an added La atom in a-Ru70Ta30 (largest-void insertion with ionic relaxation, mean of the per-site values) was studied in r2SCAN meta-GGA (remark: this method missed its lab check; a learned potential made the glass; single hops understate the barrier to diffusion), where its barrier of the easiest single hop equals 2.38 eV.
H diffusion along the Σ13 (431)[-111] symmetric tilt grain boundary in bcc Mo was studied in GGA-PBEsol (remark: the same calculation in r2SCAN missed its lab check), where its segregation energy from its most stable site in bulk Mo (negative if bound) equals -0.82 eV.
A Cl atom (bonded to Al of the surface) of reacted SiMe3Cl (split into C3H9Si (on O) and Cl (on Al)) on pristine am-Al2O3 surface (areal coverage of 0.90 per square nanometer) was studied in HSE06 ΔSCF on r2SCAN+rVV10 geometries (remark: its lab check passed, but had no case like this; one small patch, and a learned potential made the glass; other products may be lower), where its core-level Cl 2p3/2 binding energy (from the vacuum level of the adsorbate-free surface, calibrated to one measured line) equals 204.40 eV.
a near-interface dangling-bond defect on a Si atom bonded to two other Si atoms and one O, in Al-doped HfO2/SiO2 on (001) silicon (0.4 Å into the Si from interface 4, the lower (001) face of Si against SiO2, total charge 0, reaction: Si• + H2 → Si-H + H) was studied in HISS + transition-state theory with a kT/h prefactor (remark: one path at one site in one model; the released atom ends up bonded, not free; an end point may not be fully relaxed; the same calculation in HSE06 missed its lab check), where its log10 of the zero-point-corrected reverse rate per second (at 125 °C) equals 3.1 and its log10 of the zero-point-corrected reverse rate per second (at 400 °C) equals 7.4.
wurtzite GaN with Zn on 8.33% of the cation sites and Hf on 8.33% of the cation sites ((0001) film at +2% biaxial strain, one quasi-random Ga40Zn4Hf4N48 cell) was studied in r2SCAN+rVV10 (remark: not checked against measurements), where its lattice constant a equals 3.284 Å and its lattice constant c equals 5.124 Å.
The (V_As–C_As) defect complex in zinc blende GaAs in #216 (charge +1, spin 1/2, about Cs symmetry, nucleus: Ga with 4 As at 2.45 to 2.48 Å, 4.0 Å from the atom with the most spin, mean of 2 alike) was studied in DD-PBE0 on HSE06 geometries (remark: this charge is never the stable one), where its net spin on the atom (in its Voronoi cell) equals 0.015 electrons.
Within r2SCAN+rVV10, Al_2 adsorbed on TMS-functionalized α-cristobalite SiO2(101) (2.4 O-TMS and 2.4 OH groups per nm²) (lowest-energy geometry found, no chemical reaction with the support) (remark: this method missed its lab check; may include a change of the surface itself; an atom lies within the surface; includes the cost of raising sunken adatoms to the surface) is found to have a binding energy per atom against isolated adatoms (positive if bound) of 0.33 eV and an energy to detach one atom as an isolated adatom of 0.66 eV.
An O atom (bonded to 1 In and 2 Ga; 2.86 Å from the defect) at an O vacancy with one H 2.3 Å away (charge -1; as H on metal; the missing O was bonded to 1 In and 2 Ga; the metals nearest to the vacant site are Ga at 1.5 Å, Zn at 1.6 Å, Zn at 2.3 Å, Ga at 2.5 Å and Ga at 3.0 Å) in amorphous InGaZnO4 was studied in LAK on r2SCAN geometries (remark: such values missed their lab check; a learned potential made the glass; metals trap two of the electrons, and in HSE06 such forms are almost never as stable as charge +1), where its quadrupole coupling C_Q of ¹⁷O equals 5.81 MHz.
Within PBEsol on rescaled r2SCAN geometries, the point defect F_i in cubic VC in #225 (ground-state site, kick-out geometry with F on the C site, F neighbors: 6 V and 4 C, matrix C shifted off-lattice, F source: HF, by-product: H2) (remark: not checked against measurements; run without spin, though r2SCAN would give the crystal moments) is found to have a solution energy (without zero-point energy) of 2.99 eV and a solution energy (with zero-point energy from r2SCAN) of 2.93 eV.
Within RPBE, ruthenium diffusion along the coincidence-site-lattice interface between rhodium (111) and titanium-terminated TiN(111) (commensurate 16:13 interface supercell, rotated 13.9°, TiN strained -0.4%/-0.4%) (remark: the same calculation in r2SCAN missed its lab check; an idealized interface) is found to have an energy of the substitutional Ru above the most stable state of Ru there of 0.00 eV.
Within r2SCAN+rVV10, a shorted metal-ferroelectric-metal structure of Pca2_1 ZrO2(001) with Ti-terminated TiN(111) as top and bottom electrodes (8 cation planes thick, rock-salt TiN strained to fit the film, abrupt single-domain model, polarization counted from cubic fluorite, with 1/2 O added and 1/2 H added for each outermost cation at its top interface, polarized toward the top interface) (remark: not checked against measurements; a band edge is near the Fermi level in r2SCAN+rVV10, so carriers may spill into the film in the reference capacitor; electrons in the film probably pin an interface's barrier in the reference capacitor) is found to have a shift of the top interface's electron barrier from the stoichiometric interface's of 0.42 eV.
An S atom (in CH3O3S, which has no bond to the surface; bonded to 3 O and C; accepting an H bond from N) of reacted MeSO3H (split into CH3O3S (with no bond to the surface) and H (on N)) on amorphous Si2N2O terminated with 1.7 NH2, 3.4 OH and 3.4 NH per nm² (areal coverage of 0.85 per square nanometer) was studied in r2SCAN on r2SCAN+rVV10 geometries (remark: one small patch, and a learned potential made the glass; the surface is metastable, as it has a lower form; other products may be lower), where its Bader charge of S (ground state) equals 3.24 e, its Bader charge of S (with the core hole, counting its charge) equals 2.39 e and its adsorbate's gain of Bader electrons with the core hole (which overstates the charge transfer) equals 0.10.
Within rev-vdW-DF2 on r2SCAN+rVV10 geometries, a single F atom on free-standing monolayer 1H-WSe2 with two Se vacancies, one per face, as close together as possible (remark: r2SCAN+rVV10 missed the one such barrier measured; bonds of the sheet break open; only between two bound sites, not for getting free; leaving the opening costs more; partly strain, at r2SCAN+rVV10's lattice constant) is found to have a barrier to pass through the sheet from where it lands of 2.14 eV.
Within HSE06 hybrid DFT, the (V_N–Zr_Al) defect complex in wurtzite AlN (charge 0, spin 1, about Cs symmetry, nucleus: N with 4 Al at 1.88 to 1.92 Å, 3.64 Å from the atom with the most spin, mean of 2 alike) is found to have a principal ¹⁴N hyperfine value (smallest in size) of 7.10 MHz, a principal ¹⁴N hyperfine value (middle in size) of 7.13 MHz, a principal ¹⁴N hyperfine value (largest in size) of 10.4 MHz and a core-polarization part of the isotropic ¹⁴N hyperfine coupling of -0.88 MHz.
The point defect Ir_Ge in argutite (GeO2) (charge -1, atom: O with 2 Ge at 1.84 to 1.85 Å and 1 Ir at 2.01 Å, 2.0 Å from the defect) was studied in PBEsol ΔSCF on r2SCAN geometries (remark: such values missed their lab check), where its core-level O 1s binding-energy shift (relative to the perfect crystal) equals -0.58 eV.
Within RPBE, a single Co adatom on one layer of pseudomorphic Ir on Cu(111) (remark: the same calculation in r2SCAN+rVV10 missed its lab check on metal adatoms; probably depends on the cell's size; the added element's arrangement is assumed) is found to have an adsorption energy from the free atom (negative if bound) of -3.405 eV.